Calculated properties

When rhombohedral ordered In0.5Ga0.5N (11-20) (space group R3m) (10.2 Å thick film) is calculated with PBE, the E_surf is 1.22 J m-2.

When S-MgCuAl2 is calculated with r²SCAN, the near-Fermi-level density of states (DOS, window half-width ≈ 0.2 eV) is 0.271 states/eV per atom.